Computed values

We ran rev-vdW-DF2 on the band of the rock of SiH2 bonded to Ge and Si (mixed with the rock of SiH3 bonded to Si; one mode per cell) at the reacting site after the step Si2H6(g) → Si2H5* + H* (at two bonded surface atoms (bare Ge and bare Ge)) on otherwise H-terminated Si(110) (cell area 1.3 nm²) (remark: the product may have lower forms; less sure, as it couples to atoms that were held) and found that its harmonic frequency ω is 315 cm-1. We ran r2SCAN+rVV10 on the band of the antisymmetric C-H stretch of CH3 bonded to Si (6 modes per cell) at the reacting site after the step N-H* + SiMe3(NMe2) → N-SiMe3* + HNMe2 on (101) surface of α-cristobalite SiO2 with 4.9 NH2 groups per nm² (cell area 1.6 nm²) (remark: such values missed their lab check in r2SCAN+rVV10; one of several forms of this termination; the product may have lower forms) and found that its harmonic vibrational frequency (intensity-weighted average) is 3095 cm-1, its ν_anh (Morse estimate) is 2968 cm-1 and its harmonic wavenumber after deuteration (H → D) is 2289 cm-1. We ran rev-vdW-DF2 on the band of the bend of OH bonded to two Al (the 3rd highest in wavenumber of 3 such; 2 modes per cell) at the reacting site before the step O-H* + O-HfCl3* → (O)2HfCl2* + HCl (earlier: HfCl4 binds at O-H and loses Cl as HCl) on hydroxylated α-Al2O3(0001), with 15.3 bridging OH per nm² (1.4 nm² cell) (remark: such values missed their lab check in r2SCAN+rVV10; less sure, as it couples to atoms that were held) and found that its harmonic vibrational frequency (intensity-weighted average) is 773 cm-1.